First-principles data

According to r2SCAN+D4, BiGeSe2I(0001) (R3m) has a specific surface energy of 0.10 J/m2.
According to r²SCAN, the (211) surface of SiS2 (I-42d) has a specific surface energy of 0.11 J/m2.
According to r²SCAN, MoSi2(103) (Pnma) has a specific surface energy of 2.42 J/m2.
According to r2SCAN+rVV10, the (100) surface of TlInTeO6 (P-421m) has a specific surface energy of 1.26 J/m2.
According to r²SCAN, TaSbO5(011) (P21/c) has a specific surface energy of 1.19 J/m2.
At the r²SCAN level, the (010) surface of Sr4AgTa3O12 (P21/c) (another cut) (remark: perhaps lowered by a distortion) shows a specific surface energy of 0.70 J/m2.
According to r²SCAN, the (111) surface of YBiO4 (P2/c) has a specific surface energy of 1.01 J/m2.
At the r²SCAN level, the (10-11) surface of Mo2GaN (P63/mmc) (remark: perhaps lowered by a distortion) shows a specific surface energy of 1.44 J/m2.
At the r²SCAN level, the (211) surface of Pt8Zn (I4/mmm) shows a specific surface energy of 1.87 J/m2.
At the r²SCAN level, GeAs(001) (C2/c) shows a specific surface energy of 0.04 J/m2.
According to r²SCAN, half-Heusler NbCoSb(111) has a specific surface energy of 1.18 J/m2.
At the r2SCAN+U level, the (010) surface of YWO4 (Cmmm) shows a specific surface energy of 0.88 J/m2.